Computed values

* the reaction Ru(PF3)5(g) + 15 HCHO(g) → Ru(s) + 15 CO(g) + 5 PH3(g) + 15 HF(g): RPBE//rev-vdW-DF2 (remark: this method missed its lab check, putting depositions too far uphill) reaction energy (electronic) 11.91 eV, free energy change of the reaction at 200 °C, 1 bar of each gas -3.03 eV, free energy change of the reaction at 300 °C, 1 bar of each gas -5.80 eV, free energy change of the reaction at 400 °C, 1 bar of each gas -8.57 eV
* the reaction MoO2F2(g) + 3/2 N2H4(g) → Mo(s) + 3/2 N2(g) + 2 H2O(g) + 2 HF(g): optB88-vdW//rev-vdW-DF2 (remark: this method missed its lab check, putting depositions too far uphill) reaction energy (electronic) 0.28 eV, free energy change of the reaction at 200 °C, 1 bar of each gas -1.89 eV, free energy change of the reaction at 300 °C, 1 bar of each gas -2.30 eV, free energy change of the reaction at 400 °C, 1 bar of each gas -2.70 eV
* the reaction Ir(acac)3(g) + 5/8 chd(g) → Ir(s) + 9/8 C6H6(g) + 29/8 CH3CHO(g) + 19/8 CH2CO(g), acac: acetylacetonate, chd: 1,3-cyclohexadiene: RPBE//rev-vdW-DF2 (remark: this method missed its lab check, putting depositions too far uphill) reaction energy (electronic) 2.30 eV, free energy change of the reaction at 200 °C, 1 bar of each gas -2.89 eV, free energy change of the reaction at 300 °C, 1 bar of each gas -3.85 eV, free energy change of the reaction at 400 °C, 1 bar of each gas -4.80 eV
* the reaction Rh(acac)(cod)(g) + 53/2 N2O(g) → Rh(s) + 13 CO2(g) + 7 H2(g) + 53/2 N2(g) + 5/2 H2O(g), acac: acetylacetonate, cod: 1,5-cyclooctadiene: r²SCAN+rVV10//rev-vdW-DF2 (remark: this method missed its lab check, putting depositions too far uphill) reaction energy (electronic) -61.72 eV, free energy change of the reaction at 200 °C, 1 bar of each gas -78.97 eV, free energy change of the reaction at 300 °C, 1 bar of each gas -82.03 eV, free energy change of the reaction at 400 °C, 1 bar of each gas -85.16 eV
* reaction CO(g) → 1/2 C(s) + 1/2 CO2(g): rev-vdW-DF2 (remark: not checked against measurements) reaction energy (electronic) -1.27 eV, free energy change of the reaction at 200 °C, 1 bar of each gas -0.76 eV, free energy change of the reaction at 300 °C, 1 bar of each gas -0.67 eV, free energy change of the reaction at 400 °C, 1 bar of each gas -0.58 eV
* reaction WOCl4(g) → W(s) + 2 Cl2(g) + 1/2 O2(g): rev-vdW-DF2 (remark: this method missed its lab check, putting depositions too far uphill) reaction energy (electronic) 7.20 eV, free energy change of the reaction at 200 °C, 1 bar of each gas 6.21 eV, free energy change of the reaction at 300 °C, 1 bar of each gas 6.02 eV, free energy change of the reaction at 400 °C, 1 bar of each gas 5.83 eV
* reaction Ta(N(CH3)2)5(g) + 3 Al(CH3)3(g) + 2 H2(g) → Al3Ta(s) + 5 CH3NCH2(g) + 9 CH4(g): optB88-vdW//rev-vdW-DF2 (remark: this method missed its lab check, putting depositions too far uphill) reaction energy (electronic) 0.46 eV, free energy change of the reaction at 200 °C, 1 bar of each gas -4.36 eV, free energy change of the reaction at 300 °C, 1 bar of each gas -5.34 eV, free energy change of the reaction at 400 °C, 1 bar of each gas -6.29 eV
* the reaction Ir(CH2CHCH2)3(g) → Ir(s) + 21/4 C(s) + 15/4 CH4(g): RPBE//rev-vdW-DF2 (remark: this method missed its lab check, putting depositions too far uphill) reaction energy (electronic) -5.03 eV, free energy change of the reaction at 200 °C, 1 bar of each gas -6.76 eV, free energy change of the reaction at 300 °C, 1 bar of each gas -7.09 eV, free energy change of the reaction at 400 °C, 1 bar of each gas -7.40 eV
* reaction CoCp(CO)2(g) + 16/7 Al(CH3)3(g) → CoAl(s) + 9/7 Al(CH3)2Cp(g) + 2 CO(g) + 20/7 CH4(g): RPBE//rev-vdW-DF2 (remark: this method missed its lab check, putting depositions too far uphill) reaction energy (electronic) -0.90 eV, free energy change of the reaction at 200 °C, 1 bar of each gas -2.26 eV, free energy change of the reaction at 300 °C, 1 bar of each gas -2.53 eV, free energy change of the reaction at 400 °C, 1 bar of each gas -2.79 eV
* the reaction Ni(EtCp)2(g) + 2 SiH4(g) → NiSi2(s) + 2 cyclo[C(CCH2)CHCHCHCH](g) + 7 H2(g): r²SCAN+rVV10//rev-vdW-DF2 (remark: this method missed its lab check, putting depositions too far uphill) reaction energy (electronic) 4.77 eV, free energy change of the reaction at 200 °C, 1 bar of each gas 0.30 eV, free energy change of the reaction at 300 °C, 1 bar of each gas -0.44 eV, free energy change of the reaction at 400 °C, 1 bar of each gas -1.21 eV
* the reaction RuH2(PF3)4(g) + 18 AlH3(N(CH3)3)(g) → RuAl6(s) + 12 AlH2F(g) + 18 N(CH3)3(g) + 10 H2(g) + 4 PH3(g): optB88-vdW//rev-vdW-DF2 (remark: this method missed its lab check, putting depositions too far uphill) reaction energy (electronic) 1.94 eV, free energy change of the reaction at 200 °C, 1 bar of each gas -16.86 eV, free energy change of the reaction at 300 °C, 1 bar of each gas -20.41 eV, free energy change of the reaction at 400 °C, 1 bar of each gas -23.97 eV
* reaction TiCpCl3(g) + 7/2 SiH3N(CH3)2(g) → TiSi2(s) + 7/2 CH3NCH2(g) + 3/2 SiCl2(g) + 5/2 C2H4(g) + 9/2 H2(g): r²SCAN+rVV10//rev-vdW-DF2 (remark: this method missed its lab check, putting depositions too far uphill) reaction energy (electronic) 8.79 eV, free energy change of the reaction at 200 °C, 1 bar of each gas 3.32 eV, free energy change of the reaction at 300 °C, 1 bar of each gas 2.31 eV, free energy change of the reaction at 400 °C, 1 bar of each gas 1.29 eV